1. CsGdMnSe3 (Cmcm, no. 63), absolute temperature 600 K: r2SCAN+rVV10 phonon frequency below which 50% of the heat is carried 40 1/cm, phonon frequency below which 90% of the heat is carried 128 1/cm
2. hexagonal LiIO3: r2SCAN meta-GGA (remark: without LO-TO splitting) ω_max(Γ) 815 1/cm; vs observed: highest zone-centre phonon = 848 cm⁻¹ (single crystal, E1 polar mode, Raman)
3. ordered Hf0.5Ti0.5O2 (P2_12_12, no. 18): r2SCAN meta-GGA % change in a per 1% change in cell volume 0.27, percent change in lattice parameter b per 1% change in volume 0.33, percent expansion of the c axis for 1% volume expansion 0.40
4. La3BO3N2 (Pnma, no. 62): r2SCAN meta-GGA ω_LO,max 1191 1/cm
5. Ba2BiO4 (P1), electrons: HSE06+SOC maximum S²σ/τ at 300 K 14 ×10¹⁰ W/(m K² s), maximum S²σ/τ at 600 K 33 ×10¹⁰ W/(m K² s), maximum S²σ/τ at 900 K 49 ×10¹⁰ W/(m K² s)
6. half-Heusler LiAlSi: r2SCAN+SOC (remark: The undoped crystal's own electrons and holes change the coefficient by 10 μV/K or more up to 10¹⁹ per cm³ at 600 K and up to 10²⁰ at 900 K, and the second set's often at heavier doping and lower temperature too. Those values hang on the gap, and on giving electrons and holes the same relaxation time. r2SCAN usually makes a gap too narrow. HSE06 gives these bands a gap of 0.47 eV) σ/τ (undoped, 300 K) 0.010 ×10¹⁸ per Ω m s, σ/τ (undoped, 600 K) 0.55 ×10¹⁸ per Ω m s, σ/τ (undoped, 900 K) 2.6 ×10¹⁸ per Ω m s
7. GeSbTe3 (R-3, no. 148), absolute temperature 600 K: r2SCAN+rVV10 lattice thermal conductivity 0.90 W/mK, isotope-pure lattice thermal conductivity (LTC) 0.91 W/mK, lattice thermal conductivity at a grain size of 100 nm 0.74 W/mK, thermal diffusivity α (lattice only) 0.72 mm²/s, C_V/V 1.26 MJ/(m³ K), mode-heat-capacity-weighted average anharmonic linewidth as a percentage of frequency 5.3
8. TiPdPtAu (I-4m2, no. 119): PBEsol+SOC plasma frequency 4.1 eV, root mean square electron velocity on the Fermi surface 0.51 ×10⁶ m/s, Allen–Dynes logarithmically averaged phonon energy 17 meV, Allen–Dynes root-mean-square phonon frequency ω_2 20 meV, λ⟨(ħω)²⟩ 62 meV², λ-weighted median phonon energy 19 meV
9. Rb3Cr(OH)6 (R-3c): r2SCAN+U and HSE06 wavenumber of the most intense infrared band 454 1/cm, intensity of the strongest IR band 889 km/mol, total IR intensity 4259 km/mol, ω_LO,max 3786 1/cm
10. 1T-IrTe2: PBEsol+SOC maximum phonon energy 22 meV
11. Mn(SO2)2(AsF6)2 (Fdd2, no. 43): r2SCAN+U energy above the convex hull 27 meV/atom, ρ_calc 3.02 g/cm³
12. CuInTiS4 (Imma, no. 74), hole carriers: r2SCAN+SOC (remark: The undoped crystal's own electrons and holes change the coefficient by 10 μV/K or more up to 10¹⁹ per cm³ at 300 K, up to 10²⁰ at 600 K and up to 10²¹ at 900 K, and the second set's often at heavier doping and lower temperature too. Those values hang on the gap, and on giving electrons and holes the same relaxation time. r2SCAN can close a real gap. HSE06 gives these bands a gap of 0.58 eV) maximum PF/τ at 300 K with a Seebeck coefficient of at least 100 μV/K in magnitude 10 ×10¹⁰ W/(m K² s)